amorphous phase of In-Ga-Zn-O with 3:2:1 cation stoichiometry, Zn atom (bonded to 4 O; to 5 O without the defect; 2.47 Å from the defect) at an O vacancy (charge +2; the missing O was bonded to 1 Ga and 3 Zn; nearest metals Zn at 2.4 Å, Zn at 2.5 Å, Zn at 2.6 Å, Ga at 2.7 Å and In at 3.1 Å) by r2SCAN (remark: not checked against measurements; a learned potential made the glass; without the cell's charged background, about 0.2 eV higher per unit of positive charge; with the core hole its sign may differ) => initial-state Zn 1s binding-energy shift (relative to its element's mean in the defect-free film) -0.01 eV, initial-state Zn 1s binding-energy shift (relative to the same atom without the defect) 0.30 eV
amorphous Ga-Zn oxide (Ga:Zn = 1:5), Zn atom (bonded to 3 O; to 4 O without the defect; 3.06 Å from the defect) at an O vacancy holding two H (charge 0; as two H on metals; the missing O was bonded to 2 Ga and 1 Zn; nearest metals Ga at 1.8 Å, Zn at 2.0 Å, Ga at 2.8 Å, Zn at 3.2 Å and Zn at 3.3 Å) by r2SCAN (remark: not checked against measurements; a learned potential made the glass; includes a lasting rearrangement of the glass; with the core hole its sign may differ) => initial-state Zn 1s binding-energy shift (relative to its element's mean in the defect-free film) 1.18 eV, initial-state Zn 1s binding-energy shift (relative to the same atom without the defect) 0.74 eV
amorphous Ga-Zn-O with Ga:Zn = 1:2, Zn atom (bonded to 3 O; to 4 O without the defect; 2.44 Å from the defect) at an O vacancy holding one H (charge +1; as H on metal; the missing O was bonded to 1 Ga and 2 Zn; nearest metals Ga at 1.8 Å, Zn at 1.9 Å, Zn at 2.4 Å, Zn at 3.3 Å and Zn at 3.4 Å) by r2SCAN (remark: not checked against measurements; a learned potential made the glass; without the cell's charged background, about 0.2 eV higher per unit of positive charge; with the core hole its sign may differ) => initial-state Zn 1s binding-energy shift (relative to its element's mean in the defect-free film) 0.87 eV, initial-state Zn 1s binding-energy shift (relative to the same atom without the defect) 1.23 eV
amorphous phase of In-Ga-Zn-O with 2:1:3 cation stoichiometry, Zn atom (bonded to 4 O; 3.42 Å from the defect) at an O vacancy (charge 0; the missing O was bonded to 2 In and 2 Zn; nearest metals In at 1.6 Å, Zn at 1.8 Å, In at 2.3 Å, Zn at 2.5 Å and Zn at 3.4 Å) by r2SCAN (remark: not checked against measurements; a learned potential made the glass; with the core hole its sign may differ) => initial-state Zn 1s binding-energy shift (relative to its element's mean in the defect-free film) -0.22 eV, initial-state Zn 1s binding-energy shift (relative to the same atom without the defect) -0.16 eV